DFT results

* HfxZr1−xN (x = 0.5) (space group Fm-3m), chemically disordered alloy: DFT-r2SCAN formation energy -1.91 eV per atom
* VxTa1−xB2 (x = 0.5) (space group P6/mmm), chemically disordered alloy: DFT-r2SCAN formation energy -0.71 eV per atom
* tantalum niobium selenide Ta3NbSe2 (space group P4mm): r²SCAN+rVV10 formation energy -0.58 eV per atom
* titanium vanadium oxide TiV7O12 (space group P1): DFT-r2SCAN formation energy -2.74 eV per atom
* gadolinium tungsten oxide Gd6WO12 (space group R-3): DFT-r2SCAN formation energy -3.52 eV per atom [expt.: Gd6WO12 (phase not stated): formation enthalpy = -6410.3 kJ/mol, or -3.4968 eV/atom (298 K)]
* InTaxNb1−xO4 (x = 0.35) (space group P2/c), chemically disordered alloy: DFT-r2SCAN formation energy -2.55 eV per atom
* Ta2Se3S (space group P-1): r²SCAN+rVV10 formation energy -0.97 eV per atom
* barium telluride Ba4Te3 (space group R-3m): r²SCAN+rVV10 formation energy -1.76 eV per atom
* vanadium pentoxide (V2O5) (space group P21/c): r²SCAN+rVV10 formation energy -2.47 eV per atom [expt.: V2O5 (Pmmn): formation enthalpy = -373 kcal/mol (298 K)]
* ZrxMn1−xO2 (x = 0.625) (space group P21/c), chemically disordered alloy: DFT-r2SCAN formation energy -2.99 eV per atom
* Ca3Ge0.905Sn0.095O (space group Pm-3m), chemically disordered alloy: DFT-r2SCAN formation energy -1.75 eV per atom
* Ge0.867Hg0.133Te (space group R3m), random alloy: r²SCAN+rVV10 formation energy -0.04 eV per atom
* strontium zinc silicide SrZnSi (space group P63/mmc): DFT-r2SCAN formation energy -0.52 eV per atom
* thorium phosphide ThP2 (space group Pnma): DFT-r2SCAN formation energy -1.24 eV per atom
* rock-salt HgSe (space group Fm-3m): DFT-r2SCAN formation energy -0.12 eV per atom [expt.: HgSe (α, F-43m): formation enthalpy = -57 kJ/mol (298.15 K, evaluated from vapour pressure, emf and solubility data)]
* hafnium zirconium nitride Hf2ZrN2 (space group R-3m): DFT-r2SCAN formation energy -1.61 eV per atom